Computed values

Calculations on the barium lutetium yttrium oxide Ba3Lu2Y2O9 in R3 with r²SCAN yield a G of 52 GPa and a modulus of elasticity of 135 GPa.
Calculations on Be3SiAs2Te2 in I-42d with r2SCAN+rVV10 yield a G of 53 GPa and a modulus of elasticity of 127 GPa.
With r²SCAN, we obtain for LaRu2RhB2 in Pmma a G of 107 GPa and a modulus of elasticity of 276 GPa.
With r2SCAN+rVV10, we obtain for the W-Mo compound W5Mo in P-3m1 a G of 158 GPa and a modulus of elasticity of 408 GPa.
With r²SCAN, we obtain for Tl2HgInO4 in P4/mmm a G of 26 GPa and a modulus of elasticity of 73 GPa.
Calculations on Ga3OCl5 in P-1 with r²SCAN yield a G of 5 GPa and a modulus of elasticity of 12 GPa.
Calculations on the cesium mercury cadmium fluoride Cs2HgCdF6 in Fm-3m with GGA-PBEsol yield a G of 20 GPa and a modulus of elasticity of 53 GPa.
Calculations on the Co-Be-Al compound Co4Be17Al3 in I-42m with r²SCAN yield a G of 158 GPa and a modulus of elasticity of 356 GPa.
Calculations on Mg2TiTaWN5 in P6_3mc with r²SCAN yield a G of 180 GPa and a modulus of elasticity of 438 GPa.
Calculations on AgCu8Be4AuSi4B2S20 in I-4 with r²SCAN yield a G of 45 GPa and a modulus of elasticity of 116 GPa.
With r²SCAN, we obtain for the titanium molybdenum silicide TiMoSi4 in F222 a G of 135 GPa and a modulus of elasticity of 322 GPa.
With r2SCAN+rVV10, we obtain for the lithium beryllium antimonide LiBeSb in P6_3mc a G of 52 GPa and a modulus of elasticity of 120 GPa.